Simulation summary

Within r²SCAN, an O atom (bonded to 3 In and 1 Zn; 2.47 Å from the defect) at an O vacancy (charge +2; the missing O was bonded to 3 In and 1 Ga; nearest metals In at 2.2 Å, In at 2.3 Å, Ga at 2.3 Å, In at 2.7 Å and In at 3.4 Å) in amorphous InGaZnO4 (cooled at 270 K/ps) (remark: not checked against measurements; a learned potential made the glass; the structure isn't a minimum in HSE06; without the cell's charged background, about 0.2 eV higher per unit of positive charge; with the core hole its sign may differ) is found to have an initial-state O 1s binding-energy shift (relative to its element's mean in the defect-free film) of 0.14 eV and an initial-state O 1s binding-energy shift (relative to the same atom without the defect) of 0.24 eV.